DFT results

At the DFT (r2SCAN) level, Cs₂Mo₃As₃ [P6̄m2, hexagonal] shows a lattice constant a of 10.86 Å and a lattice constant c of 4.455 Å.
At the vdW-DF3-opt1 level, the W₇Ni₆(101̄1) surface [R3̄m, rhombohedral] (8.1 Å thin film) shows a density of states within about 0.2 eV of the Fermi level of 1.041 states/eV per atom.
At the AM05 level, the neutral iridium vacancy in NaCaIrH₆ [F4̄3m, cubic] (supercell size: 72 atoms) (remark: doubtful: the moment doesn't fit the electron count, so bands are partly filled on this k-mesh) shows a net spin moment of the cell of 0.851 μB and a largest spin moment on one atom of 0.021 μB.
At the DFT (LDA) level, a bismuth-on-aluminum substitution (6-fold site) in δ-Al₃Ni₂ (1 out of 18) (remark: doubtful: it includes the strain energy of another functional's geometry) shows a substitution energy of 2.5 eV.